Computed values

1. tungsten silicide (#139), cadmium diffusing interstitially: PBEsol on r²SCAN geometries (remark: not checked against measurements; a lower, disordered structure isn't counted) Em in the (001) plane 1.08 eV, upper limit on the migration energy for diffusion in all three dimensions 3.48 eV
2. reaction Rh(MeCp)(chd)* → Rh(MeCp)* + chd* on Rh(100), chd: 1,3-cyclohexadiene: rev-vdW-DF2 (remark: this method missed its lab check; the path may rise further; only an estimate, as no saddle converged) energy of the activated complex relative to the reactant in the gas phase -1.19 eV
3. a-SiO2 (4.1 OH/nm²), reaction O-H* + O-SiMe(OMe)2* → (O)2SiMe(OMe)* + MeOH (later ligand exchange; following O-H* + SiMe(OMe)3 → O-SiMe(OMe)2* + MeOH; the grafted Si is bonded to one O of the surface), periodic cell with a 1.45 nm² cross section: RPBE//r²SCAN+rVV10 (remark: not checked against measurements; one patch of a glass that a learned potential made) energy of the separated products relative to the initial state 0.29 eV, reaction energy excluding product desorption 0.19 eV, ΔE_des (gaseous product) 0.10 eV
4. aqueous conversion of [Ca(C5H7O2)(OH)(H2O)3] (distorted octahedral, singlet, ligand bound by 2 carbonyl O) to [Ca(C5H7O2)(OH)(H2O)4] (capped trigonal prismatic, singlet, ligand bound by 2 carbonyl O), balanced by liquid water; ligand, in any protonation state: acetylacetonate: r²SCAN-D4/SMD//B3LYP-D4 with no outer waters (remark: not checked against measurements) ΔG°(25 °C) -0.9 kJ mol⁻¹
5. amorphous mixed oxide of indium, gallium and zinc in the atomic proportions 2:1:1, O atom (bonded to 2 In and 1 Ga; 3.70 Å from the defect) at interstitial H (charge -1; as H on metal; nearest metals In at 1.8 Å, In at 1.9 Å, Zn at 2.7 Å, Zn at 3.0 Å and In at 3.2 Å): r2SCAN (remark: such values missed their lab check; a learned potential made the glass; usually not the lowest form at this charge) ¹⁷O quadrupolar coupling constant C_Q 3.65 MHz, quadrupolar asymmetry parameter ηQ 0.60
6. TiN (Fm-3m), free-standing 1.06 nm thick (100) film, 5 atomic layers, with 5.6 N atoms/nm² adsorbed in an ordered layer on the top face: r2SCAN (remark: the adsorbed layer is unstable against desorbing as molecules) Fermi-level DOS normalized per conductor atom 0.375 states/(eV atom)
7. reaction Ti(N(CH3)2)3(Cp)* → Ti(CH3NCH2)(N(CH3)2)2(Cp)* + H* on Si/Ti-terminated C54-TiSi2(131) (axes a < b < c): rev-vdW-DF2 (remark: this method missed its lab check; the barrier may be too low, as DFT didn't follow the whole path) energy of the activated complex relative to the reactant in the gas phase -1.06 eV
8. hydroxylated monoclinic HfO2(-111), with 2.3 terminal OH and 2.3 bridging OH per nm², surface Hf atom (bonded to 6 O, and to N of the adsorbate; 1.8 Å below the adsorbate-free surface's top heavy atom; one of 2 alike) beside the adsorbed product of the step O-Hf(NMe2)3* + O → O-Hf(NMe2)2(NMeCH2)* + OH (earlier: Hf(NMe2)4 binds at O-H and loses NMe2 as HNMe2), coverage 0.76 per nm²: r²SCAN ΔSCF on r²SCAN+rVV10 geometries (remark: its lab check passed, but had no case like this; its calibration, in a metal, may not carry over; the product may have lower forms; less sure for a transition metal in a compound) Hf 4f7/2 binding energy (referenced to the vacuum level of the adsorbate-free surface, calibrated to one measured line) 21.25 eV